Calculated properties

| crystal | symmetry | case | theory | result |
|---|---|---|---|---|
| NbCo(10-10) | P63/mmc | t_film = 4.3 Å | r2SCAN | density of states within about 0.2 eV of the Fermi energy 0.990 states/eV per atom; degree of spin polarisation around EF -39.41 %; largest single-site spin moment (m_max) 1.757 μ_B |
| PdNi3(11-20) | R-3m | t_film = 3.9 Å | PBEsol | density of states within about 0.2 eV of the Fermi energy 1.772 states/eV per atom; degree of spin polarisation around EF -76.81 %; largest single-site spin moment (m_max) 0.864 μ_B |
| TaW2Mo8(001) | C2/m | t_film = 11.9 Å | HSE06 | density of states within about 0.2 eV of the Fermi energy 0.489 states/eV per atom |
| BaLa3 | R-3m | (10-10) surface, 10.8 Å film | r2SCAN | density of states within about 0.2 eV of the Fermi energy 1.680 states/eV per atom |
| Cu2PSe4 | I-42m | - | HSE06 | density of states within about 0.2 eV of the Fermi energy 0.701 states/eV per atom |
| Hf5Ru4Ni(110) | P4/mmm | t_film = 9.0 Å | PBEsol | density of states within about 0.2 eV of the Fermi energy 0.731 states/eV per atom |
| Y3C | - | (11-20)-cut slab, thickness ≈ 7 Å, Sc substituted for the outermost Y | PBEsol | density of states within about 0.2 eV of the Fermi energy 1.056 states/eV per atom |
| La6PAs5 | C2/m | (010) surface, 12.9 Å film | PBEsol | density of states within about 0.2 eV of the Fermi energy 0.254 states/eV per atom |